crystal; space group; theory; ε2 at 3 eV excluding the intraband (Drude) term; ε2 at 5 eV excluding the intraband (Drude) term
orthorhombic AgNi3Y4; No. 25; DFT (r2SCAN); 11; 4.8